Simulation summary

Calculations on tetragonal lead(II) titanate in No. 99 (-1.5% uniaxial strain along [001]) with PBE (remark: doubtful: it relaxed to a cell whose proportions differ from the given one's by over 8%) yield an electron effective mass m* of 0.94 m₀. Calculations on Zr3HfO8 in No. 123 (at 1.5 GPa) with LDA yield an electron effective mass m* of 0.77 m₀. Calculations on Hf4C3N in R-3m (+2.4% biaxial strain in the (11-20) plane) with PET-OMat-S (machine-learned potential) yield an atomic volume of 12.8 Å³ per atom. With PET-OMat-S (machine-learned potential), we obtain for ScAgV2O6 in I-42m an atomic volume of 11.0 Å³ per atom. Calculations on Pd4GeSi3 in No. 36 with PBEsol yield a heat of formation of -0.58 eV atom⁻¹. With rev-vdW-DF2, we obtain for Mo4SSe7 in No. 6 (-1.2% uniaxial strain along [100]) an atomic volume of 20.6 Å³ per atom. Calculations on wurtzite aluminium antimonide in No. 186 with revPBE+D3(BJ) yield a calculated Eg of 0.96 eV. As measured, AlSb (F-43m) has a band gap of 1.58 eV (indirect). Calculations on Ba2ZrTiO6 in No. 123 (-2% biaxial strain in the (110) plane) with r²SCAN yield a strain along the (110) plane normal of 1.311 %. With PBEsol, we obtain for VPd3Ni2SiGe2 in No. 6 (+1.2% biaxial strain in the (001) plane) a distance from palladium to the furthest atom in its first coordination sphere of 3.149 Å and a strain along the (001) plane normal of -1.840 %. With r²SCAN, we obtain for MgZrInC in P-6m2 a N(E) within ~0.2 eV of EF of 0.295 states/eV per atom. Calculations on Fe2Pt2SnSb in No. 160 with PET-OMat-S (machine-learned potential) (remark: without LO-TO splitting) yield a highest Γ-point phonon frequency of 176 cm^-1. Calculations on TiVGe4 in No. 22 with PBE yield a N(E) within ~0.2 eV of EF of 0.462 states/eV per atom, a G_VRH of 78.30 GPa and a VRH Young's modulus of 190.7 GPa.